wurtzite AlN:O with 6.25% anion-site substitution and 2.08% of cation sites vacant for charge compensation, (0001) film at -2% biaxial strain, Al47N45O3 cell, uniform polarization reversal through the layered hexagonal structure; PBEsol; ferroelectric polarization Ps along c, half of the total reversal 2P_s 139.5 μC cm⁻²
amorphous In-Ga-Zn-O (In:Ga:Zn = 1:1:2), O atom (neighbours Ga at 1.83 Å (which has 4 O), Zn at 1.92 Å (4 O), Zn at 1.92 Å (4 O); 3.45 Å from the defect) at an O vacancy (charge +2; the missing O was bonded to 4 Zn; nearest metals Zn at 2.2 Å, Zn at 2.5 Å, Zn at 2.6 Å, Ga at 3.3 Å and Ga at 3.6 Å); LAK ΔSCF on r2SCAN geometries (remark: not checked against measurements; a learned potential made the glass; without the cell's charged background, about 0.2 eV higher per unit of positive charge); O 1s core-level binding energy shift relative to the O average in the defect-free film 0.05 eV
the gas-phase protolysis GeH4 + H2O2 → GeH3OOH + H2; transition-state theory with Eckart tunneling on PW6B95-D3(BJ)//ωB97X-D3(BJ) (remark: the same calculation in ωB97M-V missed its lab check on rates); log10 of the high-pressure-limit rate constant (cm³ molecule⁻¹ s⁻¹) at 100 °C -36.6; log10 of the high-pressure-limit rate constant (cm³ molecule⁻¹ s⁻¹) at 200 °C -31.6; log10 of the high-pressure-limit rate constant (cm³ molecule⁻¹ s⁻¹) at 300 °C -28.2; log10 of the high-pressure-limit rate constant (cm³ molecule⁻¹ s⁻¹) at 400 °C -25.8
the reaction CO* → C* + O* on Mo(110) precovered with 10.7 F per nm², 1.12 nm² cell; harmonic transition-state theory on optB88-vdW//rev-vdW-DF2 (remark: the same calculation in rev-vdW-DF2 missed its lab check on clean surfaces' barriers; the layer has a lower arrangement that the search missed; any barrier to entering the layer is left out); log₁₀ of the reaction probability per gas-surface collision at 300 °C, without blocking by the layer -2.0
wurtzite beryllium oxide in P63mc, B-Li pair (B_Be–Li_Be), charge-state-specific ground-state geometry; HSE06 (remark: the pair may not be bound; not checked against measurements); minimum eigenvalue of the elastic dipole tensor P(q = -2), electron chemical potential at the VBM (positive for a defect that expands the host) 4.5 eV; second-largest principal value of the elastic dipole tensor Pij at q = -2 with the Fermi level at the valence band edge (positive sign for expansion) 16.5 eV; largest eigenvalue of the defect force-dipole tensor at charge -2, with the Fermi level at the valence band edge (positive when the defect expands the lattice) 27.5 eV
InGaZnO4, recoiling O atom, layered, Ga/Zn-ordered structure, axes b < a < c, bonded to 1 Ga and 3 In, 182-atom cell at 0 K, kicked about 3° off [010], 43° from pointing at a bonded neighbour, on a line that passes 0.2 Å from the O atom 3.3 Å ahead, one trajectory after a recoil of 15.7 eV; HSE06 on r2SCAN geometries (remark: not checked against measurements; may be off, as a trajectory didn't conserve energy well; may depend on the k-points and the cell's size); highest potential energy of any trajectory frame, referenced to the ideal crystal 12.54 eV
F-for-O substitution in amorphous In-Zn oxide with 1 In to every 5 Zn, O site, first-shell Zn at 1.93, 1.99, 2.04 and 2.07 Å in the undefected cell; HSE06 (remark: a learned potential made the glass; not checked against measurements; one site in one model); energy of reaction of ½F2 with the oxygen vacancy of charge 0 to give a filled site of charge +1 (Fermi level at the bottom of the conduction band, negative if energetically favourable) -5.47 eV; energy of reaction of ½F2 with the oxygen vacancy of charge +2 to give a filled site of charge +1 (Fermi level at the bottom of the conduction band, negative if energetically favourable) -4.59 eV
adsorbed atomic Br on Al-terminated Al3Ti(110) precovered with Al(CH3) at 5.7 × 10¹⁴ cm⁻², surface cell area 1.4 nm²; r2SCAN+rVV10//rev-vdW-DF2 (remark: the same calculation in rev-vdW-DF2 missed its lab check on clean surfaces; an adsorbed state may be short-lived; the layer has a lower arrangement that the search missed; the search may have missed a lower arrangement of the layer); E_ads (negative if bound) -3.21 eV; ΔE_ads relative to the clean surface (positive = weaker adsorption) 0.07 eV